Computed values

baddeleyite-type hafnium(IV) oxide, interstitial B atom (B_{i}), net spin 1 μB at charge 0 and 0 μB at charge -1 by DD-r2SCAN (remark: one charge is never the lowest (negative U)) -> mass-weighted displacement ΔQ between the charge states (0/-1) 6.06 amu^½ Å, largest displacement of an atom between the charge states (0/-1) 0.72 Å
β-Si3N4 [P63/m], S on N's site, on the N site with 3 Si neighbours at a mean 1.74 Å, net spin 1 μB at charge -2 and 0 μB at charge -3, in a metastable form at charge -3 by r2SCAN (remark: it has rearranged away from the named sites; one charge is never the lowest (negative U)) -> mass-weighted displacement ΔQ between the charge states (-2/-3) 2.56 amu^½ Å, largest displacement of an atom between the charge states (-2/-3) 0.26 Å